Relaxed structures from a DFT study of the aqueous cleavage of the Ge-Ge bond of GeH2(OH)-GeH3 (a cluster model of germanium) by NH2O⁻; 3 further explicit waters

They can include metastable forms and fragments. Learned potentials proposed many of the starting structures.

The reactants' complex (2 Ge, 14 H, 1 N and 5 O atoms, charge -1, singlet), relaxed in B3LYP-D4 in a continuum of water:
22
pbc="F F F"
O 0.769 0.052 -0.692
Ge 1.077 1.199 0.635
Ge -0.97 2.383 1.252
O -1.738 -0.26 -1.152
N -2.274 -1.018 -0.067
O 1.744 -2.303 -0.249
O 1.646 0.777 -3.049
O -0.452 -2.467 1.52
H -0.739 -0.16 -0.949
H 2.158 2.221 0.184
H 1.641 0.425 1.858
H -1.583 3.108 0.033
H -2.042 1.424 1.815
H -0.69 3.451 2.335
H -2.927 -1.683 -0.492
H -2.852 -0.372 0.482
H 1.406 -1.358 -0.436
H 2.61 -2.184 0.167
H 1.327 0.507 -2.126
H 2.608 0.685 -3.015
H -1.085 -1.935 0.967
H 0.366 -2.491 0.978

The products' complex (2 Ge, 14 H, 1 N and 5 O atoms, charge -1, singlet), relaxed in B3LYP-D4 in a continuum of water:
22
pbc="F F F"
O 1.018 0.643 1.13
Ge -0.027 2.037 1.088
Ge -0.582 -2.525 -0.298
O -1.725 1.564 0.504
N -1.773 1.215 -0.888
O 0.495 1.303 -2.609
O 2.366 0.002 -0.972
O 0.795 -1.031 3.119
H -0.176 -1.796 -1.589
H 0.46 3.113 0.094
H -0.39 2.57 2.49
H -1.259 -3.861 -0.66
H -1.567 -1.656 0.5
H 0.668 -2.807 0.553
H -2.538 1.774 -1.279
H -2.098 0.244 -0.915
H 1.196 0.84 -2.097
H -0.282 1.306 -1.994
H 1.834 0.248 -0.132
H 2.203 -0.944 -1.099
H 0.517 -1.862 2.707
H 0.865 -0.379 2.346

An intermediate (2 Ge, 14 H, 1 N and 5 O atoms, charge -1, singlet), relaxed in B3LYP-D4 in a continuum of water:
22
pbc="F F F"
O 1.652 2.477 -2.273
Ge 0.788 1.104 -1.188
Ge 2.158 1.406 0.809
O -0.397 -0.349 -0.111
N 0.182 -1.637 0.051
O -1.194 0.533 2.271
O -2.955 -0.632 -0.731
O -2.104 -3.018 0.744
H 2.597 2.286 -2.369
H 1.118 -0.081 -2.13
H -0.567 1.828 -1.303
H 2.262 0.127 1.67
H 1.556 2.509 1.712
H 3.599 1.846 0.455
H 0.579 -1.908 -0.858
H 0.989 -1.537 0.678
H -0.515 1.156 2.569
H -0.868 0.209 1.381
H -3.016 -0.808 -1.681
H -1.974 -0.507 -0.552
H -2.69 -2.375 0.303
H -1.201 -2.628 0.552

An intermediate (2 Ge, 14 H, 1 N and 5 O atoms, charge -1, singlet), relaxed in B3LYP-D4 in a continuum of water:
22
pbc="F F F"
O -0.356 -1.572 0.864
Ge 0.336 -0.909 2.389
Ge -2.878 0.12 -0.613
O 2.086 -0.516 2.031
N 2.254 0.578 1.117
O 1.361 -1.711 -1.37
O 0.705 0.736 -2.642
O 0.117 1.833 -0.191
H -1.057 -0.974 0.477
H 0.469 -2.043 3.403
H -0.402 0.374 2.775
H -4.12 -0.88 -0.517
H -2.857 0.169 -2.211
H -3.752 1.446 -0.444
H 2.8 0.194 0.339
H 2.873 1.237 1.6
H 1.144 -0.88 -1.848
H 0.79 -1.683 -0.571
H 0.481 1.202 -1.796
H -0.15 0.612 -3.083
H 0.835 1.387 0.338
H -0.68 1.279 -0.044

A reactant or product on its own (1 Ge, 5 H, 1 N and 2 O atoms, singlet), relaxed in B3LYP-D4 in a continuum of water:
9
pbc="F F F"
N -0.257 -1.571 0.261
O 0.881 -0.683 0.32
Ge 0.326 1.052 0.244
O -0.294 1.343 -1.428
H -0.139 -2.196 1.065
H -0.092 -2.152 -0.567
H -0.809 1.244 1.254
H 1.614 1.861 0.365
H -1.231 1.102 -1.514
